Simulation summary

La<sub>4</sub>Hg<sub>3</sub>Ga (R-3m); PET-OMAD-S (machine-learned potential); volume: 27.5 Å3/atom
TiW2Mo2C5 (P3m1); DFT (PBEsol); calculated band gap E<sub>g</sub>: 0.00 eV
Rh<sub>2</sub>Sb (Fm-3m); DFT (PBEsol); formation enthalpy: -0.29 eV per atom
CrB (chromium monoboride) (Cmcm); DFT (r2SCAN); largest B–ligand distance in the first coordination shell: 1.770 Å
W<sub>3</sub>MoC<sub>4</sub> (Cmm2); DFT (r2SCAN); volume: 10.4 Å3/atom
SiC (carborundum) (P3m1); HSEsol; calculated band gap E<sub>g</sub>: 2.58 eV; vs lab value: SiC (α, P63mc): band gap = 3.0 eV (300 K, indirect)
Ag<sub>2</sub>SiSe<sub>2</sub>Te (Cmc2<sub>1</sub>); DFT (LDA); calculated band gap E<sub>g</sub>: 0.52 eV
Zr2WSi2 (P4/mbm); PET-OMat-S (machine-learned potential); formation enthalpy: -0.74 eV per atom
CsBrF<sub>2</sub> (R-3m), (0001) in-plane biaxial strain of -0.75%; HSE06+BSE; lowest direct exciton binding energy: 3.057 eV; energy of the first bright exciton: 3.599 eV
SnCd<sub>5</sub>S<sub>2</sub>Te<sub>4</sub> (Cm), same cell size and shape as SnGe<sub>5</sub>S<sub>2</sub>Te<sub>4</sub>; PET-OMAD-S (machine-learned potential); minimum optical phonon frequency ω<sub>min</sub> at the Γ point (imaginary modes negative): 23.18 cm-1
Li<sub>3</sub>Zn (I4/mmm); hybrid DFT (HSE06); minimum optical phonon frequency ω<sub>min</sub> at the Γ point (imaginary modes negative): 163.5 cm-1
TiO<sub>2</sub> (titania) (C2/m), same cell size and shape as HfO<sub>2</sub>; PET-OMat-S (machine-learned potential); minimum optical phonon frequency ω<sub>min</sub> at the Γ point (imaginary modes negative): -282.0 cm-1